Computed values

compound; case; method; remark; result
(110)-cut slab of alpha-PbO2-type GeO2 (Pbcn) with 4 cationic layers and vacuum on both sides; hkl in the 4.3 × 5.3 × 4.8 Å cell setting, 3 H2O/33 Å² adsorbed on each face; r2SCAN+rVV10; not checked against measurements; "⟨q_Bader⟩ of cations in cation layer 1 (surface layer = 1, average of both faces) 2.58 e; ⟨q_Bader⟩ of cations in cation layer 2 (surface layer = 1, average of both faces) 2.59 e"
slab model of the tetragonal Hf0.5Zr0.5O2 (112) surface (P42/nmc, free-standing, 8 cation layers); Miller indices referred to a 3.6 × 3.6 × 5.2 Å cell, alternating Hf and Zr planes, 1 NH3 adsorbed per 37 Å² cell on each surface; r2SCAN+rVV10; "not checked against measurements; it may have no barrier to the lower form; sensitive to the arrangement of H; only metastable"; "average cation Bader charge in cation layer 1 (counted from the surface with the higher vacuum level) 2.62 e; average cation Bader charge in cation layer 2 (counted from the surface with the higher vacuum level) 2.65 e; average cation Bader charge in cation layer 3 (counted from the surface with the higher vacuum level) 2.69 e; average cation Bader charge in cation layer 4 (counted from the surface with the higher vacuum level) 2.67 e; average cation Bader charge in cation layer 5 (counted from the surface with the higher vacuum level) 2.68 e; average cation Bader charge in cation layer 6 (counted from the surface with the higher vacuum level) 2.68 e"